Task: estimate the DFT-PBEsol result for Mn₆GeGa (space group No. 38).
Answer: net spin moment 1.2 μB/atom

Task: estimate the DFT-PBEsol result for V substituting for Mo (next to 12 Fe and 4 Mo) in ScMo3Fe8 (space group P3m1) (1 in 9) (remark: doubtful).
Answer: near-Fermi-level density of states (DOS, window half-width ≈ 0.4 eV) 1.299 states/eV per atom, spin polarization near the Fermi level 1.51 %, net spin magnetisation per cell 5.974 μ_B and maximum spin magnetic moment on a single atom 1.109 μ_B

Q: What does r2SCAN+rVV10 give for ZnMn₃O₇ (space group No. 148) (remark: not the ground state)?
A: The maximum spin magnetic moment on a single atom is 2.636 μ_B.

Q: What does DFT-PBEsol give for Pb substituting for In in Au4InBi (space group Cmcm) (25% Pb) (remark: doubtful)?
A: The near-Fermi-level density of states (DOS, window half-width ≈ 0.4 eV) is 0.324 states/eV per atom.

Q: What does DFT-HSE06 give for a neutral B vacancy in CaPt2B2C (space group I4/mmm) (30-atom cell, from the pure elements) (remark: doubtful: it includes the strain energy of another functional's geometry)?
A: The formation energy is 3.1 eV.

Q: What does DFT-r2SCAN give for MnCo₂Sn (space group No. 225)?
A: The near-Fermi-level density of states (DOS, window half-width ≈ 0.4 eV) is 0.560 states/eV per atom, the spin polarization near the Fermi level is -1.81 % and the maximum spin magnetic moment on a single atom is 3.465 μ_B.
In experiments on MnCo2Sn (Fm-3m), the ordered moment is 3.6 μB (L2_1, for Mn).

Task: estimate the vdW-DF-cx result for a (010) film of SrNiF4 (about 7 Å thick (on the ordered crystal's own axes), with H for the outermost F).
Answer: conduction band minimum below the vacuum level 4.7 eV

Task: estimate the MACE-MPA-0 (machine-learned potential) result for Hf2Nb2TaTi3C8 (space group P1).
Answer: incompressibility 287 GPa